Simulation summary

non-crystalline Ga-Zn oxide of metal composition Ga:Zn = 1:1, O atom (bonded to 2 Ga and 1 Zn; 2.01 Å from the defect) at interstitial H (charge +1; as a hydroxyl; nearest metals Zn at 2.4 Å, Zn at 2.5 Å, Zn at 2.5 Å, Ga at 3.0 Å and Zn at 3.0 Å); LAK on r²SCAN geometries (remark: such values missed their lab check; a learned potential made the glass); ¹⁷O QCC (C_Q): -3.34 MHz
non-crystalline In-Ga oxide of metal composition In:Ga = 2:1, O atom (bonded to 3 In and 1 Ga at 1.90 to 2.36 Å), quenched, defect-free, sample ID 3; HSE06 on r²SCAN geometries (remark: such values missed their lab check; a learned potential made the glass); ¹⁷O QCC (C_Q): -1.34 MHz
amorphous In-Ga oxide (In:Ga = 1:2), O atom (bonded to 2 In and 2 Ga; 2.74 Å from the defect) at interstitial H (charge -1; as H on metal; nearest metals In at 1.8 Å, Ga at 2.3 Å, Ga at 2.5 Å, In at 3.0 Å and In at 3.1 Å); HSE06 on r²SCAN geometries (remark: such values missed their lab check; a learned potential made the glass; usually not the lowest form at this charge); ¹⁷O QCC (C_Q): 2.17 MHz
non-crystalline In–Ga–Zn oxide with [In]:[Ga]:[Zn] = 1:4:1, O atom (bonded to 2 Ga and 1 Zn; 3.46 Å from the defect) at interstitial H (charge +1; as a hydroxyl; nearest metals Ga at 2.4 Å, Ga at 2.4 Å, Ga at 2.8 Å, Zn at 3.0 Å and Ga at 3.1 Å); LAK on r²SCAN geometries (remark: such values missed their lab check; a learned potential made the glass; the sign means little, as η is near 1); ¹⁷O QCC (C_Q): 3.93 MHz
non-crystalline In-Zn oxide of metal composition In:Zn = 2:1, O atom (bonded to 4 In and 1 Zn at 2.08 to 2.42 Å), quenched, defect-free, sample ID 5; HSE06 on r²SCAN geometries (remark: such values missed their lab check; a learned potential made the glass); ¹⁷O QCC (C_Q): 2.64 MHz
non-crystalline Ga-Zn oxide of metal composition Ga:Zn = 5:1, O atom (bonded to 3 Ga; 2.33 Å from the defect) at an O vacancy with one H 2.8 Å away (charge -1; as H on metal; the missing O was bonded to 3 Ga; the metals nearest to the vacant site are Ga at 1.5 Å, Ga at 1.6 Å, Ga at 2.3 Å, Ga at 2.9 Å and Ga at 3.1 Å); LAK on r²SCAN geometries (remark: such values missed their lab check; a learned potential made the glass; metals trap two of the electrons); ¹⁷O QCC (C_Q): 5.76 MHz
amorphous Ga2O3, O atom (bonded to 2 Ga; 3.98 Å from the defect) at an O vacancy with one H 3.0 Å away (charge -1; as H on metal; the missing O was bonded to 3 Ga; the metals nearest to the vacant site are Ga at 1.5 Å, Ga at 1.8 Å, Ga at 2.3 Å, Ga at 3.2 Å and Ga at 3.5 Å); LAK on r²SCAN geometries (remark: such values missed their lab check; a learned potential made the glass; metals trap two of the electrons); ¹⁷O QCC (C_Q): -6.24 MHz
non-crystalline In–Ga–Zn oxide with [In]:[Ga]:[Zn] = 3:1:1, O atom (bonded to 3 In and 1 Ga; 3.66 Å from the defect) (the higher in coupling of 2 such) at an O vacancy (charge +2; the missing O was bonded to 4 In; nearest metals In at 2.2 Å, In at 2.6 Å, In at 2.7 Å, In at 3.1 Å and In at 3.6 Å); HSE06 on r²SCAN geometries (remark: such values missed their lab check; a learned potential made the glass); ¹⁷O QCC (C_Q): 2.45 MHz
reduced-density amorphous InGaZnO₄ (ρ = 5.24 g cm⁻³), O atom (bonded to 1 In, 1 Ga and 2 Zn; 3.52 Å from the defect) at an O vacancy with one H 2.3 Å away (charge +1; as H on metal; the missing O was bonded to 1 In, 1 Ga and 1 Zn; the metals nearest to the vacant site are In at 2.1 Å, Zn at 2.4 Å, Ga at 3.3 Å, In at 3.5 Å and Zn at 3.7 Å); HSE06 on r²SCAN geometries (remark: such values missed their lab check; a learned potential made the glass; includes a lasting rearrangement of the glass); ¹⁷O QCC (C_Q): 2.73 MHz